r²SCAN gives HfZrCu in Cmcm a reflectivity at 450 nm of 62 %, a reflectivity at 550 nm of 53 %, a reflectivity at 633 nm of 54 % and a reflectivity at 650 nm of 55 %.

r²SCAN predicts that hexagonal Zr5Sb3Se in P6_3/mcm has a reflectivity at 450 nm of 41 %, a reflectivity at 550 nm of 47 %, a reflectivity at 633 nm of 56 % and a reflectivity at 650 nm of 58 %.

r²SCAN gives Zr3Se4 in Cmmm a reflectivity at 450 nm of 22 %, a reflectivity at 550 nm of 33 %, a reflectivity at 633 nm of 56 % and a reflectivity at 650 nm of 59 %.

r²SCAN gives V2Al3 in P4/m a reflectivity at 450 nm of 46 %, a reflectivity at 550 nm of 48 %, a reflectivity at 633 nm of 51 % and a reflectivity at 650 nm of 52 %.

r²SCAN predicts that rhombohedral AuSbAs2 in R3m has a reflectivity at 450 nm of 87 %, a reflectivity at 550 nm of 87 %, a reflectivity at 633 nm of 88 % and a reflectivity at 650 nm of 88 %.

r²SCAN predicts that orthorhombic Sr5LaMg6 in Immm has a reflectivity at 450 nm of 54 %, a reflectivity at 550 nm of 55 %, a reflectivity at 633 nm of 58 % and a reflectivity at 650 nm of 56 %.

r²SCAN gives monoclinic Ca8RhAg2 in C2/m a reflectivity at 450 nm of 55 %, a reflectivity at 550 nm of 60 %, a reflectivity at 633 nm of 61 % and a reflectivity at 650 nm of 62 %.

r²SCAN predicts that In3Ga2Sn3 in Immm has a reflectivity at 450 nm of 89 %, a reflectivity at 550 nm of 88 %, a reflectivity at 633 nm of 87 % and a reflectivity at 650 nm of 87 %.

r2SCAN+rVV10 gives tetragonal DyScSb in P4/nmm a reflectivity at 450 nm of 38 %, a reflectivity at 550 nm of 37 %, a reflectivity at 633 nm of 40 % and a reflectivity at 650 nm of 40 %.

r²SCAN predicts that Ba2Ca3Zn2 in Cmmm has a reflectivity at 450 nm of 46 %, a reflectivity at 550 nm of 60 %, a reflectivity at 633 nm of 65 % and a reflectivity at 650 nm of 66 %.

r²SCAN gives tetragonal Mg2Ga9Sn in P4/mmm a reflectivity at 450 nm of 90 %, a reflectivity at 550 nm of 90 %, a reflectivity at 633 nm of 90 % and a reflectivity at 650 nm of 90 %.

r²SCAN gives ZrNiPt in Cmcm a reflectivity at 450 nm of 53 %, a reflectivity at 550 nm of 59 %, a reflectivity at 633 nm of 60 % and a reflectivity at 650 nm of 60 %.

r²SCAN predicts that rhombohedral ordered AuSb0.5As0.5 in R-3m has a reflectivity at 450 nm of 75 %, a reflectivity at 550 nm of 75 %, a reflectivity at 633 nm of 81 % and a reflectivity at 650 nm of 81 %.

r²SCAN gives tetragonal Zr8Pd3In in P4/mmm a reflectivity at 450 nm of 58 %, a reflectivity at 550 nm of 60 %, a reflectivity at 633 nm of 61 % and a reflectivity at 650 nm of 61 %.

r2SCAN+rVV10 predicts that rhombohedral ordered YTe0.5Se0.125S0.375 in R-3m has a reflectivity at 450 nm of 27 %, a reflectivity at 550 nm of 41 %, a reflectivity at 633 nm of 47 % and a reflectivity at 650 nm of 47 %.

r²SCAN gives rhombohedral Ca4Zn2Ga in R-3m a reflectivity at 450 nm of 56 %, a reflectivity at 550 nm of 58 %, a reflectivity at 633 nm of 68 % and a reflectivity at 650 nm of 71 %.